DFT results

| Crystal | Symmetry | System | Functional | Remark | Result |
|---|---|---|---|---|---|
| orthorhombic MgGeSb₂ | Pna2₁, #33 | (001) plane strained biaxially by +1% | PET-OMat-S+D3(BJ) (machine-learned potential) | - | energy relative to the unstrained cell 1.571 meV/atom; mean in-plane stress, positive in tension 0.803 GPa |
| orthorhombic ScTaNb₂Mn₂ | Imm2, #44 | - | SevenNet-0 (machine-learned potential) | - | formation energy 0.04 eV per atom |
| monoclinic Pb₂TeSeO₆ | Pm, #6 | -3% axial strain in the [010] direction | DFT-PBEsol | doubtful | longest distance from O to its first shell of neighbours 1.897 Å |
| rhombohedral Sb₂Se₂Te | R3m, #160 | +2% biaxial strain parallel to (0001), zero out-of-plane strain | PBE+D3(BJ) | doubtful: the gap is so narrow that the bands may be inverted | electron effective mass 0.12 electron masses |
| tetragonal SrSc₂ZrO₆ | P4/mmm, #123 | - | DFT-PBE | - | calculated smallest direct gap 1.440 eV |
| orthorhombic Sn₂GeSiO₈ | Pmmm, #47 | - | MACE-MPA-0 (machine-learned potential) | - | formation energy -1.89 eV per atom |
| tetragonal Fe₆AlAsN₂ | I4̄2m, #121 | - | DFT-PBEsol | - | calculated band gap 0.00 eV |
| cubic MgFeNi₄O₈ | F4̄3m, #216 | - | DFT-r2SCAN | - | largest spin moment on one atom 3.890 μB |
| B20 MnSi | - | -1.2% axial strain in the [110] direction | MACE-MPA-0 (machine-learned potential) | - | energy relative to the unstrained cell 1.554 meV/atom; uniaxial stress, positive in tension -3.537 GPa |
| tetragonal PbSnZr₂O₆ | P4/mmm, #123 | - | DFT-PBEsol | doubtful | electron effective mass 0.25 electron masses |
| cubic ZrSn₃C₄ | P4̄3m, #215 | +0.5% axial strain in the [001] direction | DFT-PBEsol | - | volume 16.1 Å³ per atom |
| hexagonal InTaSe₄ | P6̄m2, #187 | P = 1 GPa | PBE+D3(BJ) | - | density of states within about 0.2 eV of the Fermi level 0.802 states/eV per atom |